Simulation summary

Crystal	Functional	Remark	log₁₀ of the second-order rate constant (cm³ molecule⁻¹ s⁻¹) in the infinite-pressure limit at 100 °C	log₁₀ of the second-order rate constant (cm³ molecule⁻¹ s⁻¹) in the infinite-pressure limit at 200 °C	log₁₀ of the second-order rate constant (cm³ molecule⁻¹ s⁻¹) in the infinite-pressure limit at 300 °C	log₁₀ of the second-order rate constant (cm³ molecule⁻¹ s⁻¹) in the infinite-pressure limit at 400 °C
protonolysis reaction Nb(NH2)2Cl3(g) + NH3(g) → Nb(NH2)3Cl2(g) + HCl(g)	transition-state theory with Eckart tunneling on ωB97M-V//ωB97X-D3(BJ)	this method missed its lab check on rates	-18.5	-17.5	-16.8	-16.3
gas-phase protolysis Mo((CH3)3CN)2Cl2 + N2H4 → Mo((CH3)3CN)2(NH2NH)Cl + HCl	transition-state theory with Eckart tunneling on r2SCAN-D4//ωB97X-D3(BJ)	the same calculation in ωB97M-V missed its lab check on rates	-18.0	-17.2	-16.7	-16.3
oxidative addition RuH2(PF3)3(g) + CH3CH2I(g) → RuH2(C2H5)I(PF3)3(g)	transition-state theory with Eckart tunneling on ωB97M-V//ωB97X-D3(BJ)	this method missed its lab check on rates; may be far slower at low pressure; backside and radical paths weren't searched	-26.7	-24.5	-23.0	-22.0
gas-phase oxygen transfer MoCp(CO)(NO) + N2O → MoOCp(CO)(NO) + N2	transition-state theory with Eckart tunneling on PBE0-D3(BJ)//ωB97X-D3(BJ) (ωB97X-V for some structures)	the same calculation in ωB97M-V missed its lab check on rates; overstated, as the saddle lies below the reactants; a far lower saddle may exist	-15.1	-14.9	-14.7	-14.6